Simulation summary

Crystal  Symmetry  Functional  Formation energy from the elements [eV atom⁻¹]
AgCd₂AlTe₄ (silver cadmium aluminum telluride)  #121  DFT (r2SCAN)  -0.50